When the Al vacancy on Al-terminated D513 Ni2Al3(0001) (bulk-terminated, minimum-surface-energy termination) is calculated with r2SCAN (remark: this method missed its lab check on pure metals' adatoms; this ideal face wouldn't be stable in equilibrium), the migration barrier is 1.21 eV and the Arrhenius activation energy for diffusion (formation + migration), stoichiometric material at 300 °C is 2.86 eV. We ran r2SCAN on wurtzite AlN with Sc on 41.7% of the cation sites (stress-free, one quasi-random Al28Sc20N48 cell, uniform polarization reversal through the layered hexagonal structure) (remark: not checked against measurements) and found that its total energy change on polarization reversal with the dopant configuration frozen is -2.5 meV per formula unit. When Al(CH3CH(CH2)CH3)(CH3)(ad) dissociation to Al(CH3CH(CH2)CH3)(ad) + CH3(ad) over Al3Ta(110) with Al termination is calculated with harmonic transition-state theory on RPBE//rev-vdW-DF2 (remark: no saddle, as the path falls straight to the products), the base-10 logarithm of the forward reaction rate constant in s⁻¹ at 200 °C is 11.0, the base-10 logarithm of the forward reaction rate constant in s⁻¹ at 300 °C is 11.3, the base-10 logarithm of the forward reaction rate constant in s⁻¹ at 400 °C is 11.5 and the lg(k_rev/s⁻¹) at 300 °C, site-normalised, unit coverages is 10.9. We ran r2SCAN on an isolated [111] nanowire with a diameter of 0.85 nm, made of nickel monoaluminide (space group Pm-3m) (wire stoichiometry Al12Ni12, 24 atoms in the 1D unit cell, temperature 300 K, axial current flow) (remark: not checked against measurements) and found that its ballistic conductance Gb is 7.49 G₀, its conductance per unit cross-section in the ballistic limit is 1.02 ×10¹⁵ S/m², its per-area ballistic conductance ratio (G/A)/(G/A)_bulk is 0.946 and its bulk-normalized conductivity (CRTA, same τ as bulk) is 0.709. When wurtzite AlN with Sc on 37.5% of the cation sites (stress-free, one quasi-random Al30Sc18N48 cell) is calculated with r2SCAN (remark: the same calculation in r2SCAN+rVV10 missed its lab check), the ion-clamped dielectric constant perpendicular to c is 5.03 and the high-frequency relative permittivity ε∞ along c is 5.28. We ran optB88-vdW//rev-vdW-DF2 on the surface dissociation step SiF2N(CH3)2* + * → SiFN(CH3)2* + F* on Co/Si-terminated CoSi(100) (remark: the same calculation in rev-vdW-DF2 missed its lab check) and found that its activation energy (Ea) relative to the adsorbed reactant state is 1.20 eV. We ran transition-state theory on ωB97M-V//r2SCAN+rVV10 on bis(ethylcyclopentadienyl)ruthenium adsorbed on a full inhibitor layer of acetylacetone (enol) (bound by Hacac → C5H7O2* + H*; 0.7 per nm²) on amorphous SiO2 with 4.1 OH per 100 Å² of surface (supercell area of 1.45 nm²) (remark: not checked against measurements; one patch of a glass that a learned potential made; the slab has a lower form; with estimated vibrations) and found that its activation energy for molecular desorption from the Arrhenius equation at 250 °C is 1.01 eV, its log10 of the molecular desorption rate constant in s⁻¹ at 150 °C is 6.2, its log10 of the molecular desorption rate constant in s⁻¹ at 250 °C is 8.5 and its log10 of the molecular desorption rate constant in s⁻¹ at 350 °C is 10.1. We ran HSE06 on F on O's site in a stack of amorphous SiO2 between Mo(110) electrodes with 1.8 more O per nm² (3.2 Å from the electrode's outer plane at interface 1, in the amorphous SiO2, at a site bonded to 2 Mo + 1 Si, 8.9×10¹³ per cm²) (remark: one site in one model; the defect moves or rebonds away from this site; includes another atom's leaving its site) and found that its defect-induced gain in Bader electrons of the electrode is -0.16 and its Bader charge on F is -0.90 e. We ran r2SCAN+rVV10 on a surface O atom (bonded to Ir, and to C of the adsorbate; 0.8 Å above the adsorbate-free surface's top heavy atom) beside intact adsorbed CF3COOH on (2×2)-O_fcc/Ir(111) at θ_O = 0.25 (adsorbed at a surface density of 0.98 × 10¹⁴ per cm²) (remark: at best metastable, as a reacted form is lower; a bond of the surface opens) and found that its O–Ir bond length is 2.03 Å and its length of the O-C bond to the adsorbed species is 1.32 Å. When H2 on the Si-terminated (021) facet of TiSi2 in the C49 structure (axis convention a < c < b) is calculated with rev-vdW-DF2 (remark: this method missed its lab check), the surface binding energy of the adsorbate, Eb (negative if bound) is -0.05 eV. When the decomposition of adsorbed SiH2OC(CH3)(CHC(CH3)(O)) to adsorbed acetylacetonate and adsorbed SiH2 on the silicon-terminated (111) surface of CoSi2 (acac: acetylacetonate) is calculated with r2SCAN+rVV10//rev-vdW-DF2 (remark: the same calculation in rev-vdW-DF2 missed its lab check), the activation energy (Ea) relative to the adsorbed reactant state is 1.02 eV. We ran r2SCAN on an O atom (bonded to 4 In at 2.10 to 2.26 Å) in amorphous In-Ga-O with In:Ga = 3:1 (quenched structure 3, no defects) (remark: such values missed their lab check; a learned potential made the glass) and found that its ¹⁷O quadrupole coupling C_Q (eQV_zz/h) is -1.60 MHz and its η (EFG) is 0.12. We ran rev-vdW-DF2 on the reaction SiHCl2* → SiCl2* + H* on Si-terminated Mo5Si3(110) (remark: not checked against measurements) and found that its ΔE_rxn (species adsorbed separately) is -0.11 eV. When the gas-phase dissociation MoCp(NH2)⁺ → MoCp + NH2⁺ is calculated with ωB97M-V//ωB97X-D3(BJ) (remark: not checked against measurements), the dissociation energy at 0 K is 9.35 eV. We ran LAK on r2SCAN geometries on an O atom (bonded to 1 In, 1 Ga and 1 Zn; 3.22 Å from the defect) at interstitial H (charge +1; as a hydroxyl; nearest metals Zn at 2.4 Å, Ga at 2.5 Å, In at 2.8 Å, In at 2.9 Å and Zn at 2.9 Å) in glassy InGaZnO4 (remark: such values missed their lab check; a learned potential made the glass; includes a lasting rearrangement of the glass) and found that its ¹⁷O quadrupole coupling C_Q (eQV_zz/h) is 3.97 MHz. When a threefold-coordinated Si atom bonded to two Ge and one Si close to the interface between a HfO2/SiO2 bilayer and Si0.75Ge0.25(001) epitaxially strained to Si (0.6 Å into the Si0.75Ge0.25 from interface 4, the lower (001) face of Si0.75Ge0.25 against SiO2, total charge 0, reaction: Si• + NH3 → Si-NH2 + H) is calculated with r2SCAN (remark: one path at one site in one model; the bonds that change differ from those named; the released atom ends up bonded, not free; not checked against measurements), the energy barrier from the initial state to the transition state is 1.25 eV, the backward barrier is 0.44 eV and the energy change of the reaction (products minus reactants) is 0.80 eV. We ran ωB97M-V//ωB97X-D3(BJ) on gaseous SbH2I (name: dihydridoiodoantimony) (remark: not checked against measurements; probably a little low, as the bonds to iodine come out too short) and found that its electron affinity at the fixed neutral geometry is 0.32 eV and its vertical detachment energy of the anion is 2.09 eV. We ran PBEsol ΔSCF on r2SCAN+rVV10 geometries on a surface Ru atom (bonded to 6 Al and 4 Ru, and to Br of the adsorbate; 0.1 Å above the adsorbate-free surface's top heavy atom; one of 2 alike) beside reacted HBr (split into Br (on Al and Ru) and H (on Ru)) on bare RuAl(110) (coverage 1.00 per nm²) (remark: its lab check passed, but had no case like this; its calibration, in a metal, may not carry over; other products may be lower) and found that its EB(Ru 3d5/2) (EF = 0, calibrated to one experimental line) is 278.71 eV. When the reaction B-C + HF → B-F + H-C of one molecule with one B-C bond in a-SiBCN (8 at.% H, Si28B24N54C8H10 supercell) (at one representative 1.57 Å B–C bond, attacked B coordinated by 2 N and 1 C, leaving C by 2 B and 2 Si at 108°, 113° and 114° to that bond) is calculated with PBE0-D3(BJ) on r2SCAN+rVV10 geometries (remark: the same calculation in r2SCAN+rVV10 missed its lab check on reaction energies; the glass is a bond-switching model; this glass's gap and easiest reactions may be those of defects; the molecule splits at another bond first), the overall reaction energy from the free gas molecule and guest-free glass to the product (negative if downhill) is -0.98 eV. We ran HSE06 on H interstitial near the amorphous HfO2/amorphous InGaZn4O7 interface (5.8 Å from interface 2 in a-HfO2, bonded to 1 O for q = +1 and to 2 Hf for q = -1) (remark: one site in one model; its depth differs with its charge) and found that its spin-only total magnetic moment of the supercell, charge state +1 is 0.00 μ_B, its H–O bond length, the shortest bond of the H atom, in charge state +1 is 0.969 Å and its IAO-based partial atomic charge on H at total charge +1 is 0.38 e. When the reaction C6H9* + H2 → hexyne + H* at a full inhibitor layer of 3-hexyne (bound by hexyne → C6H9* + ½ H2; 3.2 per nm²) on bare (0001) face of ruthenium (lateral cell area 1.57 nm², under 10 Pa of gas) is calculated with transition-state theory on optB88-vdW//r2SCAN+rVV10 (remark: r2SCAN+rVV10 missed its lab check on layers' densities and losses; a barrierless path may exist; a higher saddle may lie on the way; the loss may only thin the layer), the log10 of the net turnover frequency in s⁻¹ at 150 °C, neglecting competing reactions is -9.5, the log10 of the net turnover frequency in s⁻¹ at 250 °C, neglecting competing reactions is -5.9, the log10 of the net turnover frequency in s⁻¹ at 350 °C, neglecting competing reactions is -3.5 and the log10 of the net turnover frequency in s⁻¹ at 450 °C, neglecting competing reactions is -1.8. We ran HSE06 on r2SCAN+rVV10 geometries on polar orthorhombic HfO2 (space group 29) with cation-site Pb at 3.12% and compensating O vacancies on 1.56% of the O sublattice (zero external stress, single Hf31PbO63 SQS cell, concerted ferroelectric switching by O migration across the cation layers via Pbcm) and found that its calculated band-gap energy (at the transition state) is 4.30 eV. When a rearranged configuration of a-Si3N4 with surface NH2 and NH after HF adsorption at 3.4 molecules/nm² (cell area 1.16 nm²) is calculated with r2SCAN+rVV10 (remark: a rebuilt layer, which a real surface needn't reach; one patch of a glass that a learned potential made), the mean Bader charge before modification of surface N bonded to 1 H of the added atoms is -2.12 e, the mean QTAIM (Bader) atomic charge of surface N in the modified surface, 1 added H attached is -1.71 e, the average initial length of the N–Si back bonds left unbroken by the modification, for surface N atoms that bond to 1 added H is 1.742 Å and the mean interatomic distance along intact N–Si back bonds in the modified surface, for surface N binding 1 added H is 1.731 Å. We ran r2SCAN on Ti-site Ga in amorphous Ti42C17N41 (averaged over the different sites) (remark: not checked against measurements; a learned potential made the glass; some hops end in hardly any well; some hops differ from the host atom's; sites were chosen for an easy hop of the host's atom) and found that its Q − Q_self for the vacancy hop, with Ti as the self-diffusing atom (barrier difference less binding) is -1.21 eV.